{"compound": "ReTiB₂", "space_group": "Amm2", "method": "HSE", "bulk modulus [GPa]": 320}